Computed values

When a surface O atom (bonded to 2 Hf, and to Mo of the adsorbate; 0.2 Å below the adsorbate-free surface's top heavy atom) beside the adsorbed product of the step O-H* + MoO2Cl2 → O-MoO2Cl* + HCl on hydroxylated monoclinic HfO2(001), with 7.6 bridging OH per nm² (coverage 0.95 per nm²) is calculated with r2SCAN+rVV10 (remark: the product may have lower forms), the smallest bonded O–Hf distance is 2.07 Å, the maximum O–Hf bond length is 2.17 Å and the O–Mo(ads) bond length is 1.98 Å.